| Formula | Space group | System | Theory | Remark | Result |
|---|---|---|---|---|---|
| hydroxyl-terminated α-Al2O3(0001) at a bridging OH coverage of 15.3 nm⁻² | - | C atom (in C3NiO3; bonded to O and Ni; one of 3 alike) of the adsorbed product of the step Ni(CO)4 → Ni(CO)3* + CO, coverage 0.73 × 10¹⁴ cm⁻² | r²SCAN on r²SCAN+rVV10 geometries | the product may have lower forms; less sure, as electrons probably drifted into a level that the hole pulls down | final-state Bader charge of C, including the core-hole charge 0.47 e; increase in the adsorbate's Bader electron population with the core hole (an overestimate of the charge transfer) 0.19 |
| bare m-HfO2(001) surface | - | C atom (bonded to O and Mo; one of 5 alike) of intact adsorbed Mo(CO)6, coverage 0.95 × 10¹⁴ cm⁻² | r²SCAN on r²SCAN+rVV10 geometries | the surface is metastable, as it has a lower form; a bond of the surface opens | Bader atomic charge q(C) in the electronic ground state 0.92 e; final-state Bader charge of C, including the core-hole charge 0.40 e; increase in the adsorbate's Bader electron population with the core hole (an overestimate of the charge transfer) 0.16; range of initial-state C 1s core-level shifts among like atoms (max − min) 0.47 eV |
| β-Si3N4(0001) surface with 6.0 F and 6.0 NH per nm² | - | C atom (in C6H18N3Zr; bonded to 3 H and N; one of 6 alike) of reacted Zr(NMe2)4 (split into C6H18FN3Zr (with F from the slab, with no bond to the surface) and C2H6N (on Si)), coverage 0.67 × 10¹⁴ cm⁻² | r²SCAN on r²SCAN+rVV10 geometries | other products may be lower | Bader atomic charge q(C) in the electronic ground state 0.36 e; final-state Bader charge of C, including the core-hole charge -0.77 e; increase in the adsorbate's Bader electron population with the core hole (an overestimate of the charge transfer) 0.07; range of initial-state C 1s core-level shifts among like atoms (max − min) 0.21 eV |
| clean MgO(100) surface | - | C atom (bonded to 3 H and N; one of 4 alike) of intact adsorbed W(NtBu)2(NMe2)2, coverage 0.57 × 10¹⁴ cm⁻² | r²SCAN on r²SCAN+rVV10 geometries | - | Bader atomic charge q(C) in the electronic ground state 0.35 e; final-state Bader charge of C, including the core-hole charge -0.80 e; increase in the adsorbate's Bader electron population with the core hole (an overestimate of the charge transfer) 0.12; range of initial-state C 1s core-level shifts among like atoms (max − min) 0.21 eV |
| bare Ge(100) in the p(2×2) buckled-dimer reconstruction | - | C atom (bonded to H and 2 C, and to Ge of the surface; one of 2 alike) of intact adsorbed Ru(EtCp)2, coverage 0.78 × 10¹⁴ cm⁻² | r²SCAN on r²SCAN+rVV10 geometries | partly dissociated, with a bond stretched by over 18% | Bader atomic charge q(C) in the electronic ground state -0.24 e; final-state Bader charge of C, including the core-hole charge -1.23 e; increase in the adsorbate's Bader electron population with the core hole (an overestimate of the charge transfer) 0.47; range of initial-state C 1s core-level shifts among like atoms (max − min) 0.11 eV |
| bare TiN(100) | - | C atom (bonded to 3 H and N) of intact adsorbed MeNH2, coverage 0.86 per nm² | r²SCAN on r²SCAN+rVV10 geometries | - | Bader atomic charge q(C) in the electronic ground state 0.34 e; final-state Bader charge of C, including the core-hole charge -0.89 e; increase in the adsorbate's Bader electron population with the core hole (an overestimate of the charge transfer) 0.66 |
| bare Rh(111) | - | C atom (bonded to 2 H, N and C) of intact adsorbed HNEtMe, coverage 1.01 per nm² | r²SCAN on r²SCAN+rVV10 geometries | - | Bader atomic charge q(C) in the electronic ground state 0.33 e; final-state Bader charge of C, including the core-hole charge -0.77 e; increase in the adsorbate's Bader electron population with the core hole (an overestimate of the charge transfer) 0.42 |
| 4H-SiC | P63mc | Be on Si's site next to O on C's site, 4H polytype, charge 0, on the C site with 4 Si at 1.88 to 1.90 Å and the Si site with 4 C at 1.88 to 1.89 Å | r²SCAN | - | Q_C (Bader, single atom at r = 2.3 Å from the defect centre) -2.78 e; average Bader charge of 2 C atoms 2.4 Å from the defect center -2.78 e; average Bader charge of 3 Si atoms 2.5 Å from the defect center 2.79 e; Q_C (Bader, single atom at r = 3.2 Å from the defect centre) -2.72 e; average Bader charge of 2 C atoms 3.7 Å from the defect center -2.74 e; average Bader charge of 3 Si atoms 3.8 Å from the defect center 2.73 e |
| bare Mo(110) | - | C atom (bonded to 3 H and C; one of 8 alike) of intact adsorbed Hf(OiPr)4, coverage 0.65 per nm² | r²SCAN on r²SCAN+rVV10 geometries | - | Bader atomic charge q(C) in the electronic ground state 0.05 e; final-state Bader charge of C, including the core-hole charge -1.11 e; increase in the adsorbate's Bader electron population with the core hole (an overestimate of the charge transfer) 0.46; range of initial-state C 1s core-level shifts among like atoms (max − min) 0.53 eV |
| hydroxylated bixbyite In2O3(111), with 3.4 bridging OH per nm² | - | C atom (in C9H21O3Ti; bonded to 3 H and C; one of 6 alike) of the adsorbed product of the step O-H* + Ti(OiPr)4 → O-Ti(OiPr)3* + iPrOH, coverage 0.56 per nm² | r²SCAN on r²SCAN+rVV10 geometries | the product may have lower forms | Bader atomic charge q(C) in the electronic ground state 0.04 e; final-state Bader charge of C, including the core-hole charge -1.09 e; increase in the adsorbate's Bader electron population with the core hole (an overestimate of the charge transfer) 0.13; range of initial-state C 1s core-level shifts among like atoms (max − min) 0.50 eV |
| clean AlN(10-10) surface | - | C atom (in C4H10Al; bonded to 3 H and C; C-C 1.55 Å) of reacted AlEt3 (split into C4H10Al (on Al and N) and C2H5 (on Al)), coverage 1.08 × 10¹⁴ cm⁻² | r²SCAN on r²SCAN+rVV10 geometries | other products may be lower | Bader atomic charge q(C) in the electronic ground state -0.04 e; final-state Bader charge of C, including the core-hole charge -1.11 e; increase in the adsorbate's Bader electron population with the core hole (an overestimate of the charge transfer) 0.14 |
| bare Si(100) in the p(2×2) buckled-dimer reconstruction | - | C atom (in C5H5; bonded to H and 2 C, and to Si of the surface; one of 2 alike) of the adsorbed product of the step MgCp2 → Mg(C5H5)* + C5H5*, coverage 0.85 × 10¹⁴ cm⁻² | r²SCAN on r²SCAN+rVV10 geometries | the product may have lower forms; less sure, as electrons probably drifted into a level that the hole pulls down | final-state Bader charge of C, including the core-hole charge -1.36 e; increase in the adsorbate's Bader electron population with the core hole (an overestimate of the charge transfer) 0.43 |
| Si0.5Ge0.5(100)-(2×1):H with one H per dimer atom | - | C atom (in C2H2; bonded to H and C, and to Si of the surface) of reacted C2H2 (inserted into a surface Ge-Si bond), coverage 0.82 × 10¹⁴ cm⁻² | r²SCAN on r²SCAN+rVV10 geometries | one random arrangement of the alloy; other products may be lower; less sure, as electrons probably drifted into a level that the hole pulls down | final-state Bader charge of C, including the core-hole charge -1.48 e; increase in the adsorbate's Bader electron population with the core hole (an overestimate of the charge transfer) 0.56 |
| (101) surface of α-cristobalite SiO2 with a single-silanol density of 4.9 nm⁻² | - | C atom (in C5H15N2O3Sn; bonded to 3 H and N; one of 4 alike) of the adsorbed product of the step O-SnMe(NMe2)2* + O3 → O-Sn(NMe2)2(OOOMe)* (earlier: SnMe(NMe2)3 binds at O-H and loses NMe2 as HNMe2), coverage 0.61 × 10¹⁴ cm⁻² | r²SCAN on r²SCAN+rVV10 geometries | the product may have lower forms | Bader atomic charge q(C) in the electronic ground state 0.35 e; final-state Bader charge of C, including the core-hole charge -0.78 e; increase in the adsorbate's Bader electron population with the core hole (an overestimate of the charge transfer) 0.10; range of initial-state C 1s core-level shifts among like atoms (max − min) 0.47 eV |
| a-Ta2O5 with OH coverage of 4.7 nm⁻² | - | C atom (bonded to 3 H and O) of intact adsorbed MeOH, coverage 0.79 × 10¹⁴ cm⁻² | r²SCAN on r²SCAN+rVV10 geometries | one small patch, and a learned potential made the glass; the surface is metastable, as it has a lower form | Bader atomic charge q(C) in the electronic ground state 0.44 e; final-state Bader charge of C, including the core-hole charge -0.62 e; increase in the adsorbate's Bader electron population with the core hole (an overestimate of the charge transfer) 0.12 |
| HfZrO4 | Pc | C on O's site next to Sc on Hf's site, polar orthorhombic phase, Hf and Zr in alternate (001) planes, charge -1, on the O site with 2 Hf at 2.04 to 2.13 Å and 1 Zr at 2.17 Å, atom: C with 1 O at 1.53 Å, 2 Zr at 2.17 to 2.55 Å, 1 Hf at 2.19 Å and 1 Sc at 2.20 Å, part of the defect | r²SCAN | - | ground-state q_Bader(C) -0.97 e |